Calculated properties

Compound & Symmetry & Functional & Remark & Energy of mixing from La2ZrRuAs2O2 and La2HfRuAs2O2 in the P-4m2 structure [meV/atom] \\
\hline
La4HfZrRu2As4O4 & I-42m & optB88-vdW & doubtful: it includes the strain energy of another functional's geometry & -0.090 \\